DFT results

Calculations on vacancy-assisted indium migration in hexagonal TaSi2 (P6222, no. 180) (substitutional on the Si site, paired with V_Si) with optB86b-vdW on r2SCAN geometries (remark: the same calculation in r2SCAN missed its lab check) yield an extrinsic diffusion activation energy (fixed vacancy concentration) of 0.67 eV.
With RPBE on r2SCAN geometries, we obtain for W migration by the vacancy mechanism in IrSi (Pnma) (on Ir's site, paired with a vacancy of Ir, axes b < a < c) (remark: the same calculation in r2SCAN missed its lab check; a lower path may be missing) an extrinsic diffusion activation energy (fixed vacancy concentration) of 2.90 eV.
With PBEsol on r2SCAN geometries, we obtain for vacancy-assisted lanthanum migration in hexagonal Ti3SiC2 (P63/mmc, no. 194) (substitutional on the Si site, paired with V_Si) (remark: the same calculation in r2SCAN missed its lab check) an extrinsic diffusion activation energy (fixed vacancy concentration) of 0.72 eV.
With optB86b-vdW on r2SCAN geometries, we obtain for Si migration by the vacancy mechanism in OsAl (Pm-3m) (starting from Si on Os's site and a vacancy of Os, whose lowest pair has Si moved to Al's site) (remark: the same calculation in r2SCAN missed its lab check; an upper bound) an extrinsic diffusion activation energy (fixed vacancy concentration) of 1.57 eV.
Calculations on Na migration by the vacancy mechanism in NiSi2 (Fm-3m) (on Si's site, paired with a vacancy of Si) with RPBE on r2SCAN geometries (remark: the same calculation in r2SCAN missed its lab check) yield an extrinsic diffusion activation energy (fixed vacancy concentration) of 1.22 eV.
Calculations on vacancy-assisted lithium migration in hexagonal Ta2AlC (P63/mmc, no. 194) (substitutional on the Al site, paired with V_Al) with RPBE on r2SCAN geometries (remark: the same calculation in r2SCAN missed its lab check) yield an extrinsic diffusion activation energy (fixed vacancy concentration) of 0.92 eV.
With r²SCAN, we obtain for vacancy-assisted ruthenium migration in cubic RhAl (Pm-3m, no. 221) (substitutional on the Rh site, paired with V_Rh) (remark: this method missed its lab check) an extrinsic diffusion activation energy (fixed vacancy concentration) of 4.25 eV.
With r²SCAN, we obtain for vacancy-assisted chromium migration in cubic Mo3Al (Pm-3n, no. 223) (substitutional on the Mo site, paired with V_Mo) (remark: this method missed its lab check; an upper bound) an extrinsic diffusion activation energy (fixed vacancy concentration) of 3.15 eV.
Calculations on Ga migration by the vacancy mechanism in ZrB2 (P6/mmm) (on Zr's site, paired with a vacancy of Zr) with PBEsol on r2SCAN geometries (remark: the same calculation in r2SCAN missed its lab check; may not be converged with the cell's size) yield an extrinsic diffusion activation energy (fixed vacancy concentration) of 4.49 eV.
Calculations on vacancy-assisted zinc migration in hexagonal VN (P-6m2, no. 187) (substitutional on the N site, paired with V_N) with RPBE on r2SCAN geometries (remark: the same calculation in r2SCAN missed its lab check; an upper bound; a structure wasn't relaxed in its final electronic state) yield an extrinsic diffusion activation energy (fixed vacancy concentration) of 2.26 eV.
Calculations on vacancy-assisted iridium migration in hexagonal MoC (P-6m2, no. 187) (substitutional on the Mo site, paired with V_Mo) with PBEsol on r2SCAN geometries (remark: the same calculation in r2SCAN missed its lab check) yield an extrinsic diffusion activation energy (fixed vacancy concentration) of 3.15 eV.
Calculations on Li migration by the vacancy mechanism in W2C (P-31m) (on W's site, paired with a vacancy of W) with RPBE on r2SCAN geometries (remark: the same calculation in r2SCAN missed its lab check) yield an extrinsic diffusion activation energy (fixed vacancy concentration) of 2.99 eV.
With PBEsol on r2SCAN geometries, we obtain for vacancy-assisted hafnium migration in orthorhombic Ni2Si (Pnma, no. 62) (substitutional on the Ni site, paired with a Ni vacancy, b < a < c setting) (remark: the same calculation in r2SCAN missed its lab check) an extrinsic diffusion activation energy (fixed vacancy concentration) of 1.48 eV.
With r²SCAN, we obtain for vacancy-assisted sodium migration in cubic HfC (Fm-3m, no. 225) (substitutional on the Hf site, paired with V_Hf) (remark: this method missed its lab check; a lower path may be missing) an extrinsic diffusion activation energy (fixed vacancy concentration) of 2.79 eV.
Calculations on vacancy-assisted nickel migration in cubic AuAl2 (Fm-3m, no. 225) (substitutional on the Al site, paired with V_Al) with RPBE on r2SCAN geometries (remark: the same calculation in r2SCAN missed its lab check; an upper bound) yield an extrinsic diffusion activation energy (fixed vacancy concentration) of 0.55 eV.
Calculations on vacancy-assisted chromium migration in hexagonal TaN (P-62m, no. 189) (substitutional on the Ta site, paired with V_Ta) with RPBE on r2SCAN geometries (remark: the same calculation in r2SCAN missed its lab check; may not be converged with the cell's size) yield an extrinsic diffusion activation energy (fixed vacancy concentration) of 3.99 eV.
With PBEsol on r2SCAN geometries, we obtain for Fe migration by the vacancy mechanism in ZrC (Fm-3m) (on C's site, paired with a vacancy of C) (remark: the same calculation in r2SCAN missed its lab check) an extrinsic diffusion activation energy (fixed vacancy concentration) of 1.59 eV.
Calculations on vacancy-assisted potassium migration in tetragonal WSi2 (I4/mmm, no. 139) (substitutional on the Si site, paired with V_Si) with r²SCAN (remark: this method missed its lab check; may not be converged with the cell's size) yield an extrinsic diffusion activation energy (fixed vacancy concentration) of 0.40 eV.
Calculations on Mg migration by the vacancy mechanism in IrAl (Pm-3m) (on Ir's site, paired with a vacancy of Ir) with r²SCAN (remark: this method missed its lab check; the ideal crystal is unstable in this method; an upper bound) yield an extrinsic diffusion activation energy (fixed vacancy concentration) of 5.02 eV.
Calculations on Ca migration by the vacancy mechanism in MoP (P-6m2) (on Mo's site, paired with a vacancy of Mo) with RPBE on r2SCAN geometries (remark: the same calculation in r2SCAN missed its lab check; a structure wasn't relaxed in its final electronic state) yield an extrinsic diffusion activation energy (fixed vacancy concentration) of 3.48 eV.
With r²SCAN, we obtain for Y migration by the vacancy mechanism in CuAl2 (I4/mcm) (on Al's site, paired with a vacancy of Al) (remark: this method missed its lab check; an upper bound) an extrinsic diffusion activation energy (fixed vacancy concentration) of 0.61 eV.
With PBEsol on r2SCAN geometries, we obtain for Bi migration by the vacancy mechanism in ScAl (Pm-3m) (starting from Bi on Sc's site and a vacancy of Sc, whose lowest pair has Bi moved to Al's site) (remark: the same calculation in r2SCAN missed its lab check; the whole cell distorts, so it may depend on the cell's size; may not be converged with the cell's size; an upper bound) an extrinsic diffusion activation energy (fixed vacancy concentration) of 0.98 eV.
Calculations on vacancy-assisted rhenium migration in tetragonal IrO2 (P42/mnm, no. 136) (substitutional on the Ir site, paired with V_Ir) with optB86b-vdW on r2SCAN geometries (remark: the same calculation in r2SCAN missed its lab check; a lower path may be missing) yield an extrinsic diffusion activation energy (fixed vacancy concentration) of 3.81 eV.
With PBEsol on r2SCAN geometries, we obtain for Ir migration by the vacancy mechanism in V2AlC (P63/mmc) (on Al's site, paired with a vacancy of Al) (remark: the same calculation in r2SCAN missed its lab check) an extrinsic diffusion activation energy (fixed vacancy concentration) of 1.20 eV.